Calculated properties

| formula | space group | case | functional | result |
|---|---|---|---|---|
| tetragonal RbCsGeBr4 | I4mm | biaxial ε∥ = +2%, (110) plane | r2SCAN | strain normal to the (110) plane -1.438 % |
| monoclinic AgBS2 | C2/c | - | PBEsol | energy of formation -0.27 eV/atom |
| rhombohedral ordered Hf0.75Zr0.25Cl2 | R3m | - | optB88-vdW | energy of formation -1.83 eV/atom |
| MgCu2Se2 | P-3m1 | - | GAM | elastic constant C13 31.74 GPa; elastic constant C33 100.4 GPa; elastic constant C44 26.84 GPa; Poisson's ratio (Hill average) 0.293; longitudinal speed of sound in a polycrystal 3.996 km/s; transverse speed of sound in a polycrystal 2.161 km/s |